{"compound": "BaMn2O4(011) surface", "space_group": "Pbcn, no. 60", "method": "r2SCAN", "γ_surf [J m-2]": 0.6}
{"compound": "ErNiAl4(130) surface", "space_group": "Cmcm, no. 63", "system": "NSP calculation", "method": "r2SCAN", "γ_surf [J m-2]": 1.6}
{"compound": "Y5Ir4Ge10", "space_group": "P4/mbm", "system": "(001) surface", "method": "r2SCAN", "γ_surf [J m-2]": 1.5}
{"compound": "Pb3SiO8(10-10) surface", "space_group": "P3_221, no. 154", "method": "r2SCAN", "γ_surf [J m-2]": 0.4}
{"compound": "AgPd3S4", "space_group": "P42/m", "system": "(121) surface", "method": "r2SCAN+rVV10", "γ_surf [J m-2]": 0.9}
{"compound": "K2TiF6 (potassium hexafluorotitanate)", "space_group": "P-3m1, no. 164", "system": "(0001) surface plane", "method": "r2SCAN+U+rVV10", "γ_surf [J m-2]": 0.3}
{"compound": "LiAg6F12(10-10) surface", "space_group": "R-3, no. 148", "method": "r2SCAN", "γ_surf [J m-2]": 0.3}
{"compound": "Ni3RuSi2(130) surface", "space_group": "Pmc2_1, no. 26", "system": "NSP calculation", "method": "r2SCAN", "γ_surf [J m-2]": 2.3}
{"compound": "Sr2Pt4In3", "space_group": "Cmce", "system": "(111) surface", "method": "r2SCAN", "γ_surf [J m-2]": 0.9}
{"compound": "BaGa2SiSe6(110) surface", "space_group": "P1, no. 1", "method": "r2SCAN", "γ_surf [J m-2]": 0.4}
{"compound": "Sc4OsPt3(111) surface", "space_group": "P4/mmm, no. 123", "method": "r2SCAN", "γ_surf [J m-2]": 1.8}
{"compound": "HfFeAl(011) surface", "space_group": "Amm2, no. 38", "method": "r2SCAN", "γ_surf [J m-2]": 2.2}